CeFe2P2 [I4/mmm, no. 139], (100) surface plane, film 7.6 angstroms in thickness
functional: MACE-MPA-0 (machine-learned potential)
surface energy: 1.69 J/m2

BaAl2S4 (barium aluminum sulfide) [I422, no. 97], (100) surface plane, film 15.3 angstroms in thickness
functional: r²SCAN
surface energy: 0.27 J/m2

MgRhCoSi [F-43m], (110) surface, 4.1 Å film
functional: LDA
remark: doubtful: it includes the strain energy of another functional's geometry
surface energy: 1.60 J/m2

Pd4AuSn [C2/m, no. 12], (100) surface plane, film 8.4 angstroms in thickness
functional: rev-vdW-DF2
remark: doubtful: it includes the strain energy of another functional's geometry
surface energy: 1.65 J/m2

Hf2RuAl3 [P63/mmc], (10-10) surface, 4.5 Å film
functional: PBEsol
surface energy: 1.90 J/m2

BaYCo4P4 [P4/mmm, no. 123], (101) surface plane, film 3.5 angstroms in thickness
functional: PBEsol+SOC
surface energy: 1.53 J/m2

VAu3 [P63/mmc, no. 194], (10-10) surface plane, film 9.9 angstroms in thickness
functional: LDA
remark: not the ground state; doubtful: it includes the strain energy of another functional's geometry
surface energy: 1.43 J/m2

CdHg2SeO6 [P-1, no. 2], (100) surface plane, film 11.9 angstroms in thickness
functional: WC
remark: doubtful: it includes the strain energy of another functional's geometry
surface energy: 0.72 J/m2

Ru3NiAl6 [Amm2, no. 38], (010) surface plane, film 8.6 angstroms in thickness
functional: r²SCAN
surface energy: 1.89 J/m2

ZrCoGe [P4/nmm, no. 129], (001) surface plane, film 6.4 angstroms in thickness
functional: PBEsol
surface energy: 1.52 J/m2

Sc2Co3Si [P63/mmc], (10-10) surface, 4.3 Å film
functional: r²SCAN
remark: doubtful: it includes the strain energy of another functional's geometry
surface energy: 1.89 J/m2

CaTiN2 [Pmmn, no. 59], (100) surface plane, film 3.6 angstroms in thickness
functional: HSE06
surface energy: 1.13 J/m2